* Li2AsPS6 (space group Cm), (100) biaxial strain, ε = +1%: GLLB-SC harmonic mean of the directional hole effective masses 1.317 mₑ